First-principles data

LDA run on (110)-oriented AlIrMgRh surface (space group F-43m), 8.5 Å thin film (remark: doubtful: it includes the strain energy of another functional's geometry) finished: γ_surf = 2.33 J/m²